Computed values

compound; space group; system; functional; remark; result; lab value
Cd₂HgS₂Te; No. 44; -; PBEsol; -; bulk modulus 53 GPa; -
ZnAl2B6; P6/mmm; P6/mmm order with 42% unlike pairs; r2SCAN; -; "density of states within about 0.4 eV of the Fermi level 0.103 states/eV per atom; energy relative to the P6/mmm order with 50% unlike pairs -4.417 meV/atom"; -
NbMoRuIr₅; No. 25; -; PET-OMAD-S (machine-learned potential); -; "shear modulus (Hill average) 199.7 GPa; Young's modulus (Hill average) 493.4 GPa; Poisson's ratio (Hill average) 0.235; longitudinal speed of sound in a polycrystal 5.645 km/s; transverse speed of sound in a polycrystal 3.322 km/s; elastic Debye temperature 451.1 K"; -
Sb₄GaAs₅; No. 82; -; PET-OMat-S (machine-learned potential); -; lowest optical phonon at the zone centre (negative if imaginary) 15.47 cm⁻¹; -
Fe₂CoPt₂Ni₃; No. 47; pressure: 4 GPa; EAM (force field); -; volume 11.4 Å³ per atom; -
Ba₂LaAcO₄Br₂; No. 38; -; r2SCAN; -; "density 5.788 g/cm³; mean distance to the nearest neighbour 2.648 Å; lattice constant a 6.003 Å; lattice constant b 6.003 Å; lattice constant c 13.76 Å; mean distance from the Br site to its 22 nearest neighbours 4.023 Å"; -
CaZrN2; R-3m; -; HSE06; -; "elastic constant C33 358.5 GPa; elastic constant C44 115.7 GPa; Poisson's ratio (Hill average) 0.197; longitudinal speed of sound in a polycrystal 8.445 km/s; transverse speed of sound in a polycrystal 5.191 km/s; elastic Debye temperature 722.0 K"; -
InC12; -; sheet; PBEsol; -; density of states within about 0.2 eV of the Fermi level 0.150 states/eV per atom; -
Ba4W2SO7; C2/m; -; PET-MAD-S 1.6 (machine-learned potential); -; lowest optical phonon at the zone centre (negative if imaginary) 73.91 cm⁻¹; -
MnAl2GeO6; R3; -; HSE06; -; formation energy -2.44 eV per atom; -
Rb₂LiAsF₆; No. 225; under uniaxial strain of -2.4% in the [001] direction; HSE06; -; "density 4.068 g/cm³; mean distance to the nearest neighbour 2.240 Å; shortest distance from As to its first shell of neighbours 2.060 Å; longest distance from As to its first shell of neighbours 2.060 Å; mean transverse strain 1.113 %"; -
Zr₂TaMn₃; No. 123; under uniaxial strain of -0.8% in the [001] direction; PBEsol; -; "lattice constant a 3.103 Å; lattice constant c 9.276 Å; density 9.823 g/cm³; mean distance to the nearest neighbour 2.661 Å; shortest distance from Zr to its first shell of neighbours 2.695 Å; longest distance from Zr to its first shell of neighbours 2.731 Å"; -
SiC; No. 156; under uniaxial strain of -2% in the [11̄00] direction; GFN1-xTB (tight binding); -; electron effective mass 0.62 electron masses; unstrained SiC (6H, P63mc): electron mass = 0.61 m_e
Na₂IrF₆; No. 162; pressure: 10 GPa; PBEsol; -; volume 11.6 Å³ per atom; -
Co₄Pt₅Cd; No. 123; -; LDA; -; bulk modulus 252 GPa; -
La4WSe2S; Fmmm; -; vdW-DF2; -; calculated band gap 0.00 eV; -
RuSi; No. 194; -; r2SCAN; doubtful; mean Fermi velocity 2.360 10⁵ m/s; -
Ba₄AsS₃; No. 221; -; r2SCAN; -; formation energy -2.03 eV per atom; -
Ga₂F₃; No. 12; -; PET-OMAD-S (machine-learned potential); -; volume 14.2 Å³ per atom; -
Au8In2Sb; C2/m; -; PBEsol; -; volume 19.4 Å³ per atom; -
Cs₂H₂Te; No. 15; +2% isotropic strain within the (010) plane; HSE06; doubtful; hole mass (harmonic mean over directions) 2.026 m_e; -
SrIrCo; Imma; -; PBEsol; -; volume 17.4 Å³ per atom; -
TiRu₆Al; No. 25; -; PET-OMat-S (machine-learned potential); -; bulk modulus 220 GPa; -
Ti₂TaMoGe₂; No. 26; -; OFR2; doubtful: it includes the strain energy of another functional's geometry; formation energy -0.53 eV per atom; -
In5Ga3Se7S; P3m1; at 0.5 GPa; rev-vdW-DF2; -; volume 27.2 Å³ per atom; -
TiNiGe; P4/nmm; -; PBEsol; -; calculated band gap 0.00 eV; -
CuCr₅Se₈; No. 216; under biaxial strain of +2.4% in the (001) plane, other dimensions fixed; PBEsol; -; magnetic moment 1.07 μB per atom; -
Sr₁₂Si₃GeO₄; No. 6; under uniaxial strain of -1.5% in the [001] direction; CAM-B3LYP; -; calculated smallest direct gap 3.079 eV; -
Na2InH5; P4/mmm; -; HSE06; -; electron effective mass 0.38 electron masses; -
BaCa2Ga4; Immm; -; PBEsol; -; density of states within about 0.2 eV of the Fermi level 0.777 states/eV per atom; -
PbB₂ZrO₆; No. 148; -; HSE06; -; volume 12.5 Å³ per atom; -
ordered Ta₀.₇₅Nb₀.₂₅Al₃; No. 229; -; LAK; -; density of states within about 0.4 eV of the Fermi level 0.472 states/eV per atom; -